Simulation summary

Crystal  Space group  Case  Method  Result
MoAs  #194  Va_As×, supercell of 32 atoms  DFT (LDA)  density of states within about 0.4 eV of the Fermi energy 0.580 states/eV per atom
PbSnSeTe  R3m  neutral Pb vacancy, 28-atom cell  B3LYP  calculated maximum bandgap in the neighbourhood of the Fermi energy 0.971 eV; calculated occupied-unoccupied gap 0.376 eV
ZrS  #129  -  PET-OMAD-S (machine-learned potential)  ΔHf -1.63 eV/atom
TaW  #65  (010) facet, thickness t = 13.9 Å  vdW-DF-cx  work function 4.45 eV